Task: estimate the HSE06 ΔSCF on r²SCAN+rVV10 geometries result for a C atom (in C11H13Hf; bonded to H, 2 C and Hf; one of 10 alike) of the adsorbed product of the step O-H* + HfCp2Me2 → O-Hf(C5H5)2Me* + CH4 on hydroxylated monoclinic HfO2(-111) surface (2.3 terminal OH/nm², 2.3 bridging OH/nm²) (coverage 0.76 per nm²) (remark: not checked against measurements; the product may have lower forms).
Answer: core-level C 1s binding-energy shift (relative to C bonded to H, 2 C and Hf in gaseous HfCp2Me2) -0.49 eV

Task: estimate the r²SCAN ΔSCF on r²SCAN+rVV10 geometries result for a C atom (bonded to 3 H and C; 2.5 Å above the adsorbate-free surface's top heavy atom; one of 2 alike) of intact adsorbed AlEt3 on Mo(110) surface with a 1/2 ML (2×1) oxygen overlayer in threefold sites (coverage 0.89 per nm²) (remark: not checked against measurements; at best metastable, as a reacted form is lower).
Answer: core-level C 1s binding-energy shift (relative to C bonded to 3 H and C in gaseous AlEt3, after adding the adsorbate-free surface's work function) -1.03 eV, initial-state part of the C 1s shift (relative to C bonded to 3 H and C in gaseous AlEt3, after adding the adsorbate-free surface's work function) 0.92 eV and final-state (screening) part of the C 1s shift (relative to C bonded to 3 H and C in gaseous AlEt3, after adding the adsorbate-free surface's work function) -1.95 eV

Task: estimate the PBEsol ΔSCF on r²SCAN+rVV10 geometries result for a C atom (in C14H17Ru; bonded to 2 H and 2 C; one of 2 alike) of the adsorbed product of the step Ru(EtCp)2 → C14H17Ru* + H* (Ru(EtCp)2 dissociates at a C-H bond of an ethyl's CH3) on bare (111)-oriented iridium surface (coverage 0.98 per nm²) (remark: not checked against measurements; the product may have lower forms).
Answer: core-level C 1s binding-energy shift (relative to C bonded to 2 H and 2 C in gaseous Ru(EtCp)2, after adding the adsorbate-free surface's work function) -0.43 eV

Q: What does PBEsol ΔSCF on r²SCAN+rVV10 geometries give for a C atom (in C4H12NSi; bonded to 3 H and N; one of 2 alike) of the adsorbed product of the step O-H* + SiMe2(NMe2)2 → O-SiMe2(NMe2)* + HNMe2 on hydroxylated α-Al2O3(0001) surface with 15.3 bridging OH groups per nm² (coverage 0.73 per nm²) (remark: not checked against measurements; the product may have lower forms)?
A: The C 1s binding energy shift relative to C bonded to 3 H and one N in gas-phase SiMe2(NMe2)2 is -0.87 eV.

Q: What does PBEsol ΔSCF on r²SCAN+rVV10 geometries give for a C atom (in C2H4; bonded to 2 H and C, and to Si of the surface) of reacted C2H4 (inserted into a surface Si-O bond) on amorphous SiO2 with 4.1 OH groups/nm² (coverage 0.69 per nm²) (remark: not checked against measurements; one small patch, and a learned potential made the glass; the surface is metastable, as it has a lower form; other products may be lower)?
A: The C 1s binding energy shift relative to C bonded to 2 H and C in gas-phase C2H4 is -0.47 eV.

Task: estimate the r²SCAN ΔSCF on r²SCAN+rVV10 geometries result for a C atom (in C6H7; bonded to 3 C, and to Ru of the surface) of reacted Pt(MeCp)Me3 (split into C2H6Pt (on Ru), C6H7 (on Ru) and CH3 (on Ru)) on bare (0001)-oriented ruthenium surface (coverage 0.99 per nm²) (remark: not checked against measurements; other products may be lower).
Answer: core-level C 1s binding-energy shift (relative to C bonded to 3 C and Pt in gaseous Pt(MeCp)Me3, after adding the adsorbate-free surface's work function) -1.30 eV, initial-state part of the C 1s shift (relative to C bonded to 3 C and Pt in gaseous Pt(MeCp)Me3, after adding the adsorbate-free surface's work function) 1.04 eV and final-state (screening) part of the C 1s shift (relative to C bonded to 3 C and Pt in gaseous Pt(MeCp)Me3, after adding the adsorbate-free surface's work function) -2.34 eV

Q: What does RPBE ΔSCF on r²SCAN+rVV10 geometries give for a C atom (bonded to H, N and C; one of 2 alike) of intact adsorbed pyridine on NiAl(110) (clean surface) (coverage 1.08 per nm²) (remark: not checked against measurements)?
A: The core-level C 1s binding-energy shift (relative to C bonded to H, N and C in gaseous pyridine, after adding the adsorbate-free surface's work function) is -1.41 eV.

Task: estimate the PBEsol ΔSCF on r²SCAN+rVV10 geometries result for a C atom (bonded to O and Mo; C-O 1.14 Å, C-Mo 2.11 Å; one of 2 alike) of intact adsorbed Mo(CO)6 on bare Si(100), with buckled dimers (p(2×2)) (coverage 0.85 per nm²) (remark: not checked against measurements; at best metastable, as a reacted form is lower; less sure, as electrons probably drifted into a level that the hole pulls down).
Answer: core-level C 1s binding-energy shift (relative to C bonded to O and Mo in gaseous hexacarbonylmolybdenum) -1.09 eV